DFT results

Q: What does PBE give for orthorhombic HFeSe2 (space group Pnnm) (-1% (001) biaxial strain)?
A: The calculated bandgap energy is 0.00 eV.

Task: estimate the PBEsol result for CoGe2NiSi4 (space group Pm) (on the lattice of CoPt2NiSi4).
Answer: calculated bandgap energy 0.00 eV